Computed values

Task: estimate the rev-vdW-DF2 result for an ordered monolayer of the phosphonic acid C8H19O3P (R-PO(OH)2 → RPO3H* + ½ H2, R = octyl) on Ni(111) (clean surface) (4.81 molecules per nm², 1 per cell) (remark: not checked against measurements).
Answer: SAM formation energy per molecule vs the unfunctionalized surface and gas-phase precursor (negative if exothermic) -2.08 eV, monolayer formation energy per unit area from the uncoated surface and the gas (negative if favourable) -10.0 eV/nm² and surface work function prior to functionalisation 5.36 eV

Q: What does r2SCAN+rVV10 on rev-vdW-DF2 geometries give for an ordered monolayer of the carboxylic acid C7H6O2 (R-COOH → RCOO* + H*, R = phenyl, H* on a surface anion) on bare rutile SnO2(110) (2.33 molecules per nm², 1 per cell) (remark: not checked against measurements; sensitive to the slab's thickness)?
A: The SAM formation energy per molecule vs the unfunctionalized surface and gas-phase precursor (negative if exothermic) is -3.11 eV.